Simulation summary

With HSE06 ΔSCF on r²SCAN+rVV10 geometries, we obtain for a C atom (in CH3O; bonded to 3 H and O) of the adsorbed product of the step MeOH → OMe* + H* (MeOH dissociates at a bond to H) on clean (110) surface of InAs (adsorbed at an areal density of 0.64/nm²) (remark: not checked against measurements; the product may have lower forms) a C 1s XPS chemical shift from C bound to 3 H and one O in gaseous methanol of -2.56 eV.

Calculations on a C atom (in C14H17Ru; bonded to H and C, and to 2 Ir of the surface) of reacted Ru(EtCp)2 (split into C14H17Ru (on Ir) and H (on Ir)) on bare Ir(111) surface (adsorbed at an areal density of 0.98/nm²) with RPBE ΔSCF on r²SCAN+rVV10 geometries (remark: not checked against measurements; other products may be lower) yield a core-level C 1s binding-energy shift (relative to C bonded to H, 2 C and Ru in gaseous Ru(EtCp)2, the lower in binding energy of 2 such, after adding the adsorbate-free surface's work function) of -0.63 eV.

Calculations on a C atom (in CH3; bonded to 3 H, and to Pt of the surface) of the adsorbed product of the step InMe3 → InMe2* + Me* on bare Pt(111) surface (adsorbed at an areal density of 0.94/nm²) with r²SCAN ΔSCF on r²SCAN+rVV10 geometries (remark: not checked against measurements; the program warned about the relaxation's electronic state; the product may have lower forms) yield a ΔBE(C 1s) vs. C bonded to 3 H and In in InMe3(g) (adsorbate-free surface work function added) of -0.55 eV, an initial-state part of the C 1s shift (relative to C bonded to 3 H and In in gaseous InMe3, after adding the adsorbate-free surface's work function) of 2.02 eV and a final-state (screening) part of the C 1s shift (relative to C bonded to 3 H and In in gaseous InMe3, after adding the adsorbate-free surface's work function) of -2.57 eV.

Calculations on a C atom (in a molecule with no bond to the surface; bonded to 3 C and Ir) of intact adsorbed (1,3-cyclohexadiene)(methylcyclopentadienyl)iridium on α-cristobalite SiO2(101) surface with 4.9 single silanol groups per nm² (adsorbed at an areal density of 0.61/nm²) with r²SCAN ΔSCF on r²SCAN+rVV10 geometries (remark: not checked against measurements) yield a core-level C 1s binding-energy shift (relative to C bonded to 3 C and Ir in gaseous Ir(MeCp)(chd)) of -0.07 eV, an initial-state part of the C 1s shift (relative to C bonded to 3 C and Ir in gaseous Ir(MeCp)(chd)) of 0.50 eV and a final-state (screening) part of the C 1s shift (relative to C bonded to 3 C and Ir in gaseous Ir(MeCp)(chd)) of -0.57 eV.

Calculations on a C atom (in C12H29N3Ta; bonded to 2 H, N and C; one of 4 alike) of the adsorbed product of the step O-H* + Ta(NtBu)(NEt2)3 → O-Ta(NtBu)(NEt2)2* + HNEt2 on surface-hydroxylated m-HfO2(001) (7.6 OH_br/nm²) (adsorbed at an areal density of 0.95/nm²) with HSE06 ΔSCF on r²SCAN+rVV10 geometries (remark: not checked against measurements; the product may have lower forms) yield a core-level C 1s binding-energy shift (relative to C bonded to 2 H, N and C in gaseous Ta(NtBu)(NEt2)3, a mean over 6 such atoms) of -0.50 eV.

Calculations on a C atom (bonded to 3 H and Ga; one of 3 alike) of gaseous trimethylgallium (GaMe3) (isolated gas-phase molecule) with all-electron r²SCAN ΔSCF on r²SCAN+rVV10 geometries (remark: its lab check passed, but lacked some of these elements) yield a C 1s BE shift from C with 4 bonded H neighbors in CH4 vapor of -1.27 eV.

Calculations on a C atom (in a molecule with no bond to the surface; bonded to 3 H and O) of intact adsorbed SiMe3(OMe) on Si(100)-(2×1), with one OH and one H on each dimer, and every OH on the same side of the row (coverage 0.85 per nm²) with HSE06 ΔSCF on r²SCAN+rVV10 geometries (remark: not checked against measurements; the surface is metastable, as it has a lower form) yield a C 1s BE shift, ref. C bonded to 3 H and O in gaseous SiMe3(OMe) of -0.28 eV.

With PBEsol ΔSCF on r²SCAN+rVV10 geometries, we obtain for a C atom (in C6H18N3Ti; bonded to 3 H and N; C-N 1.46 Å; one of 5 alike) of the adsorbed product of the step Ti(NMe2)4 → Ti(NMe2)3* + NMe2* on bare Ru(0001) surface (adsorbed at an areal density of 0.99/nm²) (remark: not checked against measurements; the product may have lower forms) a core-level C 1s binding-energy shift (relative to C bonded to 3 H and N in gaseous Ti(NMe2)4, a mean over 8 such atoms, after adding the adsorbate-free surface's work function) of -0.32 eV.

With RPBE ΔSCF on r²SCAN+rVV10 geometries, we obtain for a C atom (in C4CrO4; bonded to O and Cr, and to Rh of the surface; C-O 1.21 Å, C-Cr 1.90 Å, C-surface Rh 2.10 Å) of reacted Cr(CO)6 (split into C4CrO4 (on Rh) and 2 × CO (on Rh)) on bare Rh(111) surface (adsorbed at an areal density of 1.01/nm²) (remark: not checked against measurements; other products may be lower) a C 1s CLS with the bare substrate's work function added, vs. gaseous Cr(CO)6 (C site bonded to O and Cr) of -3.11 eV.

With PBEsol ΔSCF on r²SCAN+rVV10 geometries, we obtain for a C atom (in CH3O; bonded to 3 H and O) of the adsorbed product of the step MeOH → OMe* + H* (MeOH dissociates at a bond to H) on clean (100) surface of TiN (adsorbed at an areal density of 0.86/nm²) (remark: not checked against measurements; the program warned about the relaxation's electronic state; the product may have lower forms; the hole is probably overscreened in this small cell) a core-level C 1s binding-energy shift (relative to C bonded to 3 H and O in gaseous MeOH, after adding the adsorbate-free surface's work function) of -2.92 eV.

With RPBE ΔSCF on r²SCAN+rVV10 geometries, we obtain for a C atom (in C8H13Pt; bonded to 3 C and Pt) of the adsorbed product of the step Pt(MeCp)Me3 → Pt(MeCp)Me2* + Me* on bare Al(111) surface (adsorbed at an areal density of 0.91/nm²) (remark: not checked against measurements; the product may have lower forms; a charge-transfer final state, so the main line may lie higher) a core-level C 1s binding-energy shift (relative to C bonded to 3 C and Pt in gaseous Pt(MeCp)Me3, after adding the adsorbate-free surface's work function) of -1.51 eV.

With HSE06 ΔSCF on r²SCAN+rVV10 geometries, we obtain for a C atom (in C4H10AlO; bonded to H, O and 2 C) of the adsorbed product of the step O-H* + AlMe2(OiPr) → O-AlMe(OiPr)* + CH4 on a-Ta2O5 with OH coverage of 4.7 nm⁻² (adsorbed at an areal density of 0.79/nm²) (remark: not checked against measurements; one small patch, and a learned potential made the glass; the surface is metastable, as it has a lower form; the product may have lower forms) a C 1s core-level shift with respect to C bound to H, O and 2 C in gas-phase dimethylaluminum isopropoxide of -1.08 eV.

Calculations on a C atom (in CH3; bonded to 3 H, and to 3 W of the surface) of the adsorbed product of the step InMe3 → InMe2* + Me* on bare W(110) surface (adsorbed at an areal density of 0.88/nm²) with RPBE ΔSCF on r²SCAN+rVV10 geometries (remark: not checked against measurements; the product may have lower forms) yield a ΔBE(C 1s) vs. C bonded to 3 H and In in InMe3(g) (adsorbate-free surface work function added) of -0.13 eV.

Calculations on a C atom (bonded to 3 H and S) of intact adsorbed MeSH on uncovered, distorted (100) face of TaN in its cubic phase (adsorbed at an areal density of 0.65/nm²) with RPBE ΔSCF on r²SCAN+rVV10 geometries (remark: not checked against measurements; the thin slab distorts; the surface is metastable, as it has a lower form; the slab is probably too thin, so it may be 0.4 eV off) yield a core-level C 1s binding-energy shift (relative to C bonded to 3 H and S in gaseous MeSH, after adding the adsorbate-free surface's work function) of -2.29 eV.

With PBEsol ΔSCF on r²SCAN+rVV10 geometries, we obtain for a C atom (bonded to 3 H and C, and to Ti of the surface) of intact adsorbed Ta(NtBu)(NEt2)3 on clean C54-TiSi2(001) (adsorbed at an areal density of 0.64/nm²) (remark: not checked against measurements; the thin slab distorts; the surface is metastable, as it has a lower form; partly dissociated, with a bond stretched by over 18%; at best metastable, as a reacted form is lower; a bond of the surface opens) a core-level C 1s binding-energy shift (relative to C bonded to 3 H and C in gaseous Ta(NtBu)(NEt2)3, 1.53 Å from its heavy neighbour, after adding the adsorbate-free surface's work function) of -0.84 eV.

With PBEsol ΔSCF on HSE06 geometries, we obtain for a C atom (bonded to 3 Si at 1.79 to 1.80 Å; 2.3 Å from the defect's centre; 1.0 Å into the 4H-SiC from the interface at the Si face (0001) of 4H-SiC) at a Si vacancy with added 3 H (charge -1; 3.4 Å into the 4H-SiC from the interface at the Si face (0001) of 4H-SiC) in a stack of SiO2 on the polar planes of SiC (4H polytype) (remark: atoms' shifts narrowly missed their lab check; one small model of the interface) a ΔBE (C 1s, same atom, with defect minus without) of -1.96 eV, an initial-state component of the C 1s CLS vs. the same atom in the defect-free cell of -1.91 eV and a C 1s ΔBE, final-state part (with defect minus without, same atom) of -0.05 eV.